Simulation summary

Sc2Co (I4/mmm); DFT-r2SCAN; plasma frequency 3.15 eV; rms Fermi velocity 4.27 ×10⁵ m/s; resistivity times mean free path 22.4 ×10⁻¹⁶ Ω m²; spin polarisation of current 100 %
HoPr2K3Te6 (C2/m, No. 12); r2SCAN+rVV10; hole mass (along a) 0.40 m_e; hole mass (along b) 0.40 m_e; hole mass (normal to the ab plane) 2.1 m_e